compound & space group & system & method & remark & result \\
\hline
CdSiSeTe2 & - & sheet, +0.5% uniaxial strain in its plane, at right angles to a shortest lattice vector & DFT-PBE & doubtful & near-Fermi-level density of states (DOS, window half-width ≈ 0.2 eV) 0.369 states/eV per atom \\
Mg$_7$O$_8$Zn & P2/m & (010) biaxial strain, ε$_∥$ = +3%, ε$_⊥$ = 0 & DFT-PBE & - & average nearest-neighbour interatomic distance 2.158 angstrom; smallest first-neighbour distance of oxygen 2.145 angstrom; maximum first-shell bond length around oxygen 2.224 angstrom \\
Nb3VCN3 & Pmm2 & - & rSCAN & - & calculated band gap 0.00 eV \\
Ba$_2$HfMnO$_6$ & P4/mmm & - & DFT-PBE & not the ground state & V/N 13.7 Å³ per atom \\